{"formula": "Fe4C", "sg": "Pm-3m, cubic", "case": "O dopant on a C site, 25% O doping", "xc": "LDA", "maximum atom-resolved spin moment [Bohr magnetons]": 2.742}